crystal; system; theory; remark; baseline mean ICOHP per surviving Ga–N back bond, prior to modification, surface Ga that goes on to bond 1 added Br [eV]; final-state average ICOHP of the unbroken back bonds to N of surface Ga atoms having 1 added Br neighbors [eV]
clean (10-10) surface of GaN following HBr adsorption to a coverage of 9.1 molecules/nm²; cell area 0.99 nm²; r2SCAN+rVV10; "a rebuilt layer, which a real surface needn't reach; from a provisional projection"; -6.36; -5.64